Simulation summary

According to DFT-HSE06, In₃Ga₃Al₂P₈ [Pm] has a calculated maximum bandgap in the neighbourhood of the Fermi energy of 1.889 eV and a calculated energy of the lowest unoccupied state relative to the highest occupied state of 1.889 eV.
According to AM05, Sr3MnN3 [Cmcm] has a largest atomic spin magnetic moment of 1.532 μB.
At the DFT (LDA) level, the MgSc₃Pd₂(110) surface [P4/mmm] (11.9-Å-thick slab) shows a calculated bandgap energy of 0.0 eV.
According to SCAN, MnCdAl4O8 [F-43m] has a formation energy from the elements of -2.9 eV per atom.
According to r²SCAN+rVV10, the CrRh₂(0001) surface [P6₃/mmc] (19.1-Å-thick slab) has a vacuum work function of 4.6 eV.
According to PBEsol+DMFT, FePd₃Cu [C2/m] has a largest paramagnetic-state d-shell local moment at long times of 2.810 μB and a max. d-shell μ_inst of 2.959 μB.
According to DFT (LDA), a two-dimensional crystal of BiTeCl [P6₃mc] (1 monolayer) (remark: doubtful) has a hole effective mass (harmonic mean over directions) of 0.435 mₑ.
According to DFT-r2SCAN, gallium on the silicon site in Co₃Si [I4/mcm] (1 out of 8) has a density of electronic states g(E) within roughly 0.4 eV on either side of the Fermi level of 0.906 states/eV per atom, a spin polarization near the Fermi level of -57.91 %, a total spin moment ms of the cell of 29.28 μB and a largest atomic spin magnetic moment of 1.548 μB.
At the DFT-HSE06 level, the Ca₄PtAu(001) surface [C2/c] (5.5-Å-thick slab) shows a calculated bandgap energy of 0.0 eV.
According to DFT-PBEsol, Co₂Cu₅ [C2/m] has a density of electronic states g(E) within roughly 0.2 eV on either side of the Fermi level of 0.666 states/eV per atom, a spin polarization near the Fermi level of -49.48 %, a shear modulus (VRH average) of 72.22 GPa, a Young's modulus (Voigt–Reuss–Hill average) of 191.5 GPa, a largest atomic spin magnetic moment of 1.551 μB and a polycrystalline Poisson's ratio ν (Hill average) of 0.326.
According to DFT-r2SCAN, the MgCd₃STe₃(112̄0) surface [P3m1] (11.1-Å-thick slab) has a calculated smallest direct gap of 2.035 eV.
At the mBEEF level, Hf₃TiS₅Se₃ [Cm] shows a hole effective mass (harmonic mean over directions) of 0.401 mₑ.